When atomic O adsorbed on 4H-SiC(0001), with one OH on each top Si atom (coverage 1.02 per nm², reacted: O2H (with OH from the surface, on Si)) is calculated with RPBE-D3//r2SCAN+rVV10 (remark: not checked against measurements; an idealized termination; other products may be lower), the energy of reactive adsorption from the gas phase, negative for exothermic adsorption is -1.51 eV.
When SiH(NMe2)3 adsorbed on bare CoSi2(111), ending in a Si-Co-Si trilayer (coverage 0.91 per nm², reacted: split into SiC6H18N3 (on Co and Si) and H (on Co), 1 Si-H bond opened) is calculated with r2SCAN+rVV10 (remark: not checked against measurements; other products may be lower), the energy of reactive adsorption from the gas phase, negative for exothermic adsorption is -2.75 eV.
When Si(nPr)Cl3 adsorbed on W(110), with half a layer of O in threefold hollows (2×1) (coverage 0.88 per nm², reacted: split into SiC3H7Cl2 (on O) and Cl (on W), 1 Si-Cl bond opened) is calculated with r2SCAN+rVV10 (remark: not checked against measurements; other products may be lower), the energy of reactive adsorption from the gas phase, negative for exothermic adsorption is -1.91 eV.
When HCHO adsorbed on Cl-terminated Si(100)-(2×1) with one Cl per dimer atom (coverage 0.85 per nm², reacted: its O on 1 Si, its C on 1 Si, inserted into a surface bond, and in the surface 1 Si-Si bond opened) is calculated with rev-vdW-DF2//r2SCAN+rVV10 (remark: not checked against measurements; other products may be lower), the energy of reactive adsorption from the gas phase, negative for exothermic adsorption is -1.12 eV.
When ZrCp(NMe2)3 adsorbed on Ru(0001), with a full layer of H in fcc hollows (coverage 0.99 per nm², reacted: ZrC11H24N3 (with H from the surface, unbound)) is calculated with rev-vdW-DF2 (remark: not checked against measurements; other products may be lower), the energy of reactive adsorption from the gas phase, negative for exothermic adsorption is -1.32 eV.
We ran vdW-DF2 on O3 adsorbed on TiN(111) terminated by a NH monolayer that continues the N sublattice (coverage 1.08 per nm², reacted: split into O2H (with H from the surface, on Ti) and O (on Ti), 1 O-O bond opened) (remark: not checked against measurements; an idealized termination; other products may be lower) and found that its energy of reactive adsorption from the gas phase, negative for exothermic adsorption is -5.36 eV.
We ran HSE06-D3//r2SCAN+rVV10 on PCl3 adsorbed on hydroxylated α-Al2O3(0001) with 15.3 × 10¹⁴ bridging OH per cm² (coverage 0.73 per nm², reacted: split into PCl2 (on O) and HCl (with H from the surface, unbound), 1 P-Cl bond opened) (remark: not checked against measurements; other products may be lower) and found that its energy of reactive adsorption from the gas phase, negative for exothermic adsorption is -1.19 eV.
We ran r2SCAN+rVV10 on F2 adsorbed at the hydroxylated (001) surface of anatase TiO2, with a terminal OH density of 4.7 nm⁻² (coverage 0.78 per nm², reacted: split into 2 × F (on Ti), 1 F-F bond opened) (remark: not checked against measurements; the real surface's reconstruction is left out; other products may be lower) and found that its energy of reactive adsorption from the gas phase, negative for exothermic adsorption is -2.27 eV.
We ran rev-vdW-DF2//r2SCAN+rVV10 on Al(NEt2)3 adsorbed on α-cristobalite SiO2(101) with 4.9 single silanols per nm² (coverage 0.61 per nm², reacted: AlC12H31N3 (with H from the surface, on O)) (remark: the same calculation in r2SCAN+rVV10 missed its lab check; counts from the monomer, though the vapour can be largely dimers; other products may be lower) and found that its energy of reactive adsorption from the gas phase, negative for exothermic adsorption is -3.02 eV.
When XeF2 adsorbed on β-Si3N4(0001) with 6.0 F and 6.0 NH per nm² (coverage 0.67 per nm², reacted: split into Xe (unbound) and 2 × F (on Si), 2 Xe-F bonds opened) is calculated with rev-vdW-DF2//r2SCAN+rVV10 (remark: not checked against measurements; other products may be lower), the energy of reactive adsorption from the gas phase, negative for exothermic adsorption is -0.55 eV.
When HCl on clean In0.5Ga0.5As(110) (coverage 0.69 per nm², reacted: split into Cl (on In) and H (on As), 1 Cl-H bond opened) is calculated with RPBE-D3//r2SCAN+rVV10 (remark: the same calculation in r2SCAN+rVV10 missed its lab check; the alloy is an ordered stand-in; other products may be lower), the energy of reactive adsorption from the gas phase, negative for exothermic adsorption is -0.95 eV.
When TiBr4 on Ir(111) precovered with 0.25 ML O in fcc sites, (2×2) cell (coverage 0.98 per nm², reacted: split into TiBr3 (on Ir and O) and Br (on Ir), 1 Br-Ti bond opened) is calculated with rev-vdW-DF2 (remark: not checked against measurements; other products may be lower), the energy of reactive adsorption from the gas phase, negative for exothermic adsorption is -3.12 eV.
We ran ωB97M-V//r2SCAN+rVV10 on SiH2(NHtBu)2 adsorbed on bare monoclinic HfO2(-111) (coverage 0.76 per nm², reacted: split into SiC4H12N (on Hf and O) and C4H10N (on Hf), 1 Si-N bond opened) (remark: not checked against measurements; other products may be lower) and found that its energy of reactive adsorption from the gas phase, negative for exothermic adsorption is -2.85 eV.
We ran rev-vdW-DF2//r2SCAN+rVV10 on HNMe2 adsorbed on GaN(0001), with OH on three in four of the top Ga atoms and H2O on the rest (coverage 0.95 per nm², reacted: C2H8N (with H from the surface, unbound)) (remark: not checked against measurements; the slab has an unscreened polarization field; the surface is metastable, as it has a lower form; other products may be lower) and found that its energy of reactive adsorption from the gas phase, negative for exothermic adsorption is -1.14 eV.
We ran RPBE-D3//r2SCAN+rVV10 on NF3 on the pristine bixbyite Y2O3 (111) surface (coverage 0.52 per nm², reacted: split into NOF (with O from the surface, on Y) and 2 × F (on Y), 2 F-N bonds opened) (remark: not checked against measurements; other products may be lower) and found that its energy of reactive adsorption from the gas phase, negative for exothermic adsorption is -6.01 eV.
When Ti(OiPr)4 adsorbed on bare monoclinic ZrO2(-111) (coverage 0.56 per nm², reacted: split into TiC9H21O3 (on O and Zr) and C3H7O (on Zr), 1 Ti-O bond opened) is calculated with r2SCAN+rVV10 (remark: not checked against measurements; other products may be lower), the energy of reactive adsorption from the gas phase, negative for exothermic adsorption is -3.78 eV.
We ran ωB97M-V//r2SCAN+rVV10 on AlMe2Cl adsorbed on fluorinated bixbyite In2O3(111), with 3.4 bridging F per nm² (coverage 0.56 per nm², reacted: split into AlC2H6 (on F and O) and Cl (on In), 1 Al-Cl bond opened) (remark: not checked against measurements; counts from the monomer, though the vapour can be largely dimers; other products may be lower) and found that its energy of reactive adsorption from the gas phase, negative for exothermic adsorption is -2.61 eV.
When MoO2Cl2 adsorbed on bare Cu(111) (coverage 1.14 per nm², reacted: split into MoO2Cl (on Cu) and Cl (on Cu), 1 Mo-Cl bond opened) is calculated with rev-vdW-DF2 (remark: the same calculation in r2SCAN+rVV10 missed its lab check; other products may be lower), the energy of reactive adsorption from the gas phase, negative for exothermic adsorption is -1.34 eV.
When SiH4 adsorbed on the bare a-InGaZnO4 surface (a = amorphous) (coverage 0.86 per nm², reacted: split into SiH3 (on O) and H (on Ga), 1 Si-H bond opened) is calculated with HSE06-D3//r2SCAN+rVV10 (remark: not checked against measurements; one small patch, and a learned potential made the glass; other products may be lower), the energy of reactive adsorption from the gas phase, negative for exothermic adsorption is -2.14 eV.
We ran r2SCAN+rVV10 on O2 on Cl-terminated Si0.5Ge0.5(100)-(2×1), with one Cl per dimer atom (coverage 0.82 per nm², reacted: split into 2 × O (on Si), 1 O-O bond opened) (remark: not checked against measurements; one random arrangement of the alloy; other products may be lower) and found that its energy of reactive adsorption from the gas phase, negative for exothermic adsorption is -7.48 eV.
We ran r2SCAN+rVV10 on Si(nPr)Cl3 adsorbed on bare β-Mo2N(001) (coverage 0.69 per nm², reacted: split into SiC3H7Cl2 (on Mo) and Cl (on Mo), 1 Si-Cl bond opened) (remark: this method missed its lab check; the surface is metastable, as it has a lower form; other products may be lower) and found that its energy of reactive adsorption from the gas phase, negative for exothermic adsorption is -3.71 eV.
When thiophene adsorbed on bare Co(0001) (coverage 1.19 per nm², reacted: its S on 2 Co, 1 of its C on 3 Co, 3 of its C on 1 Co, rearranged, and in the adsorbate 1 S-C bond opened) is calculated with r2SCAN+rVV10 (remark: this method missed its lab check; other products may be lower), the energy of reactive adsorption from the gas phase, negative for exothermic adsorption is -2.58 eV.
When AlHMe2 adsorbed on bare Ge(100), with buckled dimers (p(2×2)) (coverage 0.78 per nm², reacted: split into AlC2H6 (on Ge) and H (on Ge), 1 Al-H bond opened) is calculated with r2SCAN+rVV10 (remark: this method missed its lab check; counts from the monomer, though the vapour can be largely dimers; other products may be lower), the energy of reactive adsorption from the gas phase, negative for exothermic adsorption is -2.03 eV.
When O2 adsorbed on bare NiSi(010), in the setting Pnma, whose b is the shortest axis (coverage 0.89 per nm², reacted: split into 2 × O (on Si), 1 O-O bond opened) is calculated with RPBE (remark: not checked against measurements; the thin slab distorts; the surface is metastable, as it has a lower form; other products may be lower), the energy of reactive adsorption from the gas phase, negative for exothermic adsorption is -6.32 eV.
When HCl adsorbed on AlN(0001), with NH2 on three in four of the top Al atoms and NH3 on the rest (coverage 1.00 per nm², reacted: split into Cl (unbound) and H (on N), 1 Cl-H bond opened) is calculated with RPBE-D3//r2SCAN+rVV10 (remark: not checked against measurements; the slab has an unscreened polarization field; other products may be lower), the energy of reactive adsorption from the gas phase, negative for exothermic adsorption is -1.12 eV.
When F2 adsorbed on θ-TaN(0001) whose next N layer is fully replaced by NH (coverage 1.12 per nm², reacted: split into 2 × F (on Ta), 1 F-F bond opened) is calculated with r2SCAN+rVV10 (remark: not checked against measurements; an idealized termination), the energy of reactive adsorption from the gas phase, negative for exothermic adsorption is -7.49 eV.
When HCOOH adsorbed on bare rutile-phase SnO2(110) (coverage 0.78 per nm², reacted: split into CHO2 (on Sn) and H (on O), 1 O-H bond opened) is calculated with HSE06-D3//r2SCAN+rVV10 (remark: depends on the slab's thickness; other products may be lower), the energy of reactive adsorption from the gas phase, negative for exothermic adsorption is -2.96 eV.
When HCOOH on the wurtzite ZnO(10-10) facet, hydroxylated with 3.0 terminal and 3.0 bridging OH per nm² and carrying 3.0 H2O per nm² (coverage 0.75 per nm², reacted: split into CHO2 (on Zn) and H (on O), 1 O-H bond opened) is calculated with HSE06-D3//r2SCAN+rVV10 (remark: not checked against measurements; other products may be lower), the energy of reactive adsorption from the gas phase, negative for exothermic adsorption is -1.06 eV.
We ran rev-vdW-DF2 on SiH2Cl2 adsorbed on bare RuAl(110) (coverage 1.00 per nm², reacted: split into SiCl (on Ru), 2 × H (on Ru) and Cl (on Al and Ru), 2 Si-H and 1 Si-Cl bonds opened) (remark: the same calculation in r2SCAN+rVV10 missed its lab check; other products may be lower) and found that its energy of reactive adsorption from the gas phase, negative for exothermic adsorption is -4.01 eV.
We ran HSE06-D3//r2SCAN+rVV10 on F2 on clean InP(110) (coverage 0.68 per nm², reacted: split into F (on P) and F (on In), 1 F-F bond opened) (remark: the same calculation in r2SCAN+rVV10 missed its lab check) and found that its energy of reactive adsorption from the gas phase, negative for exothermic adsorption is -6.14 eV.